## Mo-for-W substitution in a freestanding 2H-phase WSe2 monolayer
dielectric-dependent range-separated hybrid r²SCAN results
remark: a charge is only barely stable
most stable charge with Fermi level in mid gap: 0.00 e
highest stable charge: 0.00 e
lowest stable charge: -1 e

## interstitial B inside the layer in free-standing monolayer 2H-MoS2
rev-vdW-DF2 results
most stable charge with Fermi level in mid gap: 1 e

## Se adatom on free-standing monolayer 2H-WS2
r²SCAN+rVV10 results
most stable charge with Fermi level in mid gap: 0.00 e

## W adatom on free-standing monolayer 2H-MoTe2
r²SCAN+rVV10 results
most stable charge with Fermi level in mid gap: 0.00 e